Computed values

Ga2Zn2Ba3 (C2/m, no. 12)
functional: r2SCAN
electrons per atom (filled shells, Ga 4p): 3.1
band centre from the Fermi level (filled shells, Ga 4p): -1.53 eV